Simulation summary

When Ti migration by the interstitial mechanism in BeO (wurtzite, charge +2, unpaired electrons: 2) is calculated with RPA+ on HSE06's orbitals (remark: this method missed its lab check), the diffusion barrier in the (0 0 1) plane is 1.06 eV.

We ran r2SCAN+rVV10 on the (0 0 1) face of Sr$_2$ZnSbN [P2$_1$/m, monoclinic] (Sr termination above Sb) and found that its surface energy γ is 0.70 J m⁻².

When the point defect $\mathrm{V_{H}}$ in C$_{12}$H$_{12}$Br$_2$CdN$_2$O$_2$ [P-1, triclinic] (lattice site 2i, frac. coords [0.39, 0.61, 0.15]) is calculated with r2SCAN+rVV10 with HSE06 band edges, the (+/0) donor level above the valence band is 1.42 eV and the (+/0) donor level below the conduction band is 2.05 eV.

We ran RPA+ on HSE06's orbitals on Ru hopping between interstitial positions in zinc blende AlAs (q=+2) (remark: At the highest saddle the closed shell isn't the lowest electronic state; If the spin changes on the way, to 2 unpaired electrons, the barrier in r2SCAN in the smaller cell could be as low as 2.23 eV; If the spin changes on the way, to 4 unpaired electrons, the barrier in r2SCAN could be as low as 2.14 eV; If the spin changes on the way, to 4 unpaired electrons, the barrier in HSE06 could be as low as 2.14 eV) and found that its E$_m$ (3D) is 2.40 eV.

We ran DFT-r2SCAN on the (0 0 1) face of Ba$_2$CaWO$_6$ [I4/m, tetragonal] (half a plane of Ba termination above O) and found that its surface energy γ is 1.14 J m⁻².

When the (001) surface of PuRh2Si2 [I4/mmm] (ending in Si over 2 Rh) is calculated with DFT-r2SCAN, the work function is 4.66 eV.

When the point defect $\mathrm{Sr_{Ag}}$ in 3R-AgRhO$_2$ is calculated with DD-RSH-CAM (remark: further charges may be stable), the (+/0) donor level above the valence band is 2.38 eV and the (+/0) donor level below the conduction band is 0.04 eV.

When the (10-10) face of BaNbS$_3$ [P6$_3$/mmc, hexagonal] (BaS termination above 2 S) is calculated with DFT-r2SCAN, the work function is 3.35 eV.

When TiAl3C3 [P63/mmc] is calculated with DFT-r2SCAN, the Al–C nearest-neighbor distance is 1.90 Å and the Ti–C nearest-neighbor distance is 2.34 Å.

We ran DFT-r2SCAN on the (10-14) surface of BaZn(CO3)2 [R-3] (ending in O over O and CO) and found that its computed forbidden gap width at the crystal surface is 4.36 eV.

We ran DFT-HSE06 on the $\mathrm{Li_{Al}}$-$\mathrm{O_{N}}$ complex in wurtzite AlN [P6$_3$mc, hexagonal] and found that its association energy (Fermi level at the valence band maximum, energy released on pairing) is 0.49 eV, its association energy (Fermi level in the middle of the gap, energy released on pairing) is 2.12 eV, its association energy (Fermi level at the conduction band minimum, energy released on pairing) is 1.20 eV and its association energy (neutral pair from neutral constituents, energy released on pairing) is 5.75 eV.

We ran DFT-r2SCAN on the (101) surface of BaMg2Ge2 [I4/mmm] (ending in Mg over Ge) and found that its work function is 3.84 eV.